Calculated properties

Compound  Space group  Method  Enthalpy of formation [eV/atom]
K2SrCdSb2  Pmc2_1  PBEsol  -0.63